Computed values

## PtZn₈ (I4/mmm)
PET-OMAD-S (machine-learned potential) results
B0: 106 GPa

## Hf₃Pt₂NiSi₃ (P3m1)
GGA-PBEsol results
B0: 172 GPa

## Ti₄NbMoNi₂ (P4/mmm)
r2SCAN meta-GGA results
B0: 160 GPa

## CdSb2 (P-3m1)
DFT-LDA results
B0: 57 GPa